Pt2 S1 Se5 Ta1 (#156), neutral Ta interstitial, supercell size: 36 atoms by r2SCAN+D3(BJ) -> density of states within about 0.4 eV of the Fermi level 0.356 states/eV per atom
IrPt6Pd (P4/mmm), neutral Ir vacancy, 32-atom cell by GAM -> density of states within about 0.4 eV of the Fermi level 1.519 states/eV per atom